[HSE06 on r²SCAN geometries] amorphous gallium zinc oxide with an atomic Ga:Zn ratio of 2:1, Ga atom (neighbours O at 1.83, 1.84 and 1.87 Å; nearest metal Ga at 2.71 Å; 1.72 Å from the defect) with the most spin in its sphere at an O vacancy (charge +1; the missing O was bonded to 2 Ga and 1 Zn; nearest metals Ga at 1.7 Å, Ga at 1.7 Å, Zn at 2.1 Å, Zn at 3.6 Å and Zn at 3.8 Å) (remark: not checked against measurements; a learned potential made the glass; this method's Ga and In couplings were 30 to 70% too small in two measured radicals; the isotropic part lacks core polarization; this form is never the stable one in HSE06): isotropic ⁶⁹Ga hyperfine coupling = 1222 MHz, principal ⁶⁹Ga hyperfine value (smallest in size) = 1160 MHz, principal ⁶⁹Ga hyperfine value (middle in size) = 1163 MHz, principal ⁶⁹Ga hyperfine value (largest in size) = 1344 MHz